crystal & case & theory & remark & result \\
\hline
surface decomposition of WF$_{5}$* to WF$_{4}$* + F* on the Si termination of tetragonal-phase WSi$_{2}$(112) & - & harmonic transition-state theory on RPBE//rev-vdW-DF2 & further bonds break past the saddle & log10(k$_{f}$/s⁻¹) at 200 °C 11.7; log10(k$_{f}$/s⁻¹) at 300 °C 11.9; log10(k$_{f}$/s⁻¹) at 400 °C 12.0; base-10 logarithm of the per-site reverse rate constant in s⁻¹ at 300 °C and unit coverages 3.7 \\
amorphous In-Ga-Zn oxide (In:Ga:Zn = 2:2:1) & O atom (bonded to 1 In and 2 Ga; 3.74 Å from the defect) at interstitial H (charge -1; as H on metal; nearest metals Ga at 1.8 Å, In at 1.9 Å, Ga at 2.8 Å, In at 3.1 Å and In at 3.3 Å) & HSE06 on r²SCAN geometries & such values missed their lab check; a learned potential made the glass; usually not the lowest form at this charge & ¹⁷O quadrupolar coupling constant C_Q 5.80 MHz \\
gaseous V(NH2)2 & name: diamidovanadium & ωB97M-V//ωB97X-D3(BJ) & a ground state's spin is unsure; spin-contaminated; the ion may have a lower form & energy of the optimised anion relative to the vertically formed anion 0.05 eV \\
a-Al$_{2}$O$_{3}$ with a surface OH coverage of 7.2 per nm² & reaction OH* + EtSH → SEt* + H2O (EtSH = ethanethiol), 1.11 nm² surface unit cell, gas-phase pressure of 10 Pa & transition-state theory on rev-vdW-DF2//r²SCAN+rVV10 & this method missed its lab check on sticking probabilities; an unconfirmed saddle; one patch of a glass that a learned potential made; other bonds change too; the slab has a lower form; with estimated vibrations & log10 of the net rate per site in s⁻¹ at 150 °C, ignoring competing reactions -8.9; log10 of the net rate per site in s⁻¹ at 250 °C, ignoring competing reactions -6.6; log10 of the net rate per site in s⁻¹ at 350 °C, ignoring competing reactions -5.0; log10 of the net rate per site in s⁻¹ at 450 °C, ignoring competing reactions -3.9 \\
elementary step CH$_{3}$C(C)C(CH$_{2}$)CH$_{3}$* → CH$_{3}$C(C)C(CH)CH$_{3}$* + H* on the Ru/Si-terminated (110) surface of RuSi in the CsCl structure type & - & RPBE//rev-vdW-DF2 & not checked against measurements & ΔE of reaction with adsorbates at infinite separation 0.53 eV \\
Hf-substituted GaN in the rocksalt structure (cation-site occupancy: 6.25% Hf, 2.08% compensating vacancies) & fully relaxed, single Ga$_{44}$Hf$_{3}$N$_{48}$ SQS & PBEsol & not checked against measurements & a-axis length 4.247 angstrom \\
gas-phase reaction LaF3 → LaF2 + F & - & a collision-limit estimate on r²SCAN-D4//PBE0-D3(BJ) & not checked against measurements & log10(k∞,max/s⁻¹) at 200 °C -54.7; log10(k∞,max/s⁻¹) at 300 °C -42.2; log10(k∞,max/s⁻¹) at 400 °C -33.4 \\
interstitial Ga in amorphous SiO$_{2}$ & charge state q = 0, lowest-energy site per supercell, averaged over supercells & r²SCAN+rVV10 on r²SCAN geometries & not checked against measurements; a learned potential made the glass & dissolution energy relative to bulk Ga 2.40 eV; solution energy relative to a free Ga atom -0.63 eV \\